{"formula": "Rb3I2ClF6", "sg": "C2/m", "xc": "DFT-PBEsol", "volume [Å³ per atom]": 27.7}
{"formula": "Pb5SSe4", "sg": "C2/m", "xc": "r2SCAN+rVV10", "volume [Å³ per atom]": 28.4}
{"formula": "InGa3AlAs2Sb3", "sg": "Cm", "xc": "DFT-r2SCAN", "volume [Å³ per atom]": 27.4}
{"formula": "ordered Ga0.5Al0.5N", "sg": "P4/mmm", "case": "+2% biaxial strain in the (100) plane", "xc": "DFT-PBEsol", "volume [Å³ per atom]": 9.2}